Computed values

Within r2SCAN+rVV10, Na3CaY3Te7 in R3m is found to have a magnetic moment of 0.00 μB/atom.

Mn2TeCl2 in Ibam was studied in r2SCAN+rVV10, where its magnetic moment equals 0.00 μB/atom.

Within r²SCAN, KNa13LaTcSi4O20 in P1 is found to have a magnetic moment of 0.00 μB/atom.

CoWO3(SeO4) in Pmn21 was studied in r2SCAN+U+rVV10, where its magnetic moment equals 0.00 μB/atom.

Sr9Ni2Pd19 in P-3m1 was studied in r²SCAN (remark: the magnetic order is undecided), where its magnetic moment equals 0.07 μB/atom.

Within r²SCAN, Mo3BN5 in P-3 is found to have a magnetic moment of 0.01 μB/atom.

Within r²SCAN, PaZrOs in I4mm is found to have a magnetic moment of 0.00 μB/atom.

Within r²SCAN, CoPd5Ge3 in P-62m is found to have a magnetic moment of 0.15 μB/atom.

RhOSe in Pnma was studied in r2SCAN+rVV10, where its magnetic moment equals 0.00 μB/atom.

Fe2MoO6 in P21/c was studied in r2SCAN+U, where its magnetic moment equals 0.00 μB/atom.

Within r²SCAN, NaMgSiF7 in Imma is found to have a magnetic moment of 0.00 μB/atom.

Within r2SCAN+U, CuCd4O5 in I4/m is found to have a magnetic moment of 0.00 μB/atom.